DFT results

Calculations on Y4HfZr2O12 (space group P-1) with r2SCAN+rVV10 (remark: doubtful: it includes the strain energy of another functional's geometry) yield an energy relative to the composition-weighted average of Y4Zr3O12 and Y4Hf3O12 in their P-1 forms of -3.792 meV/atom.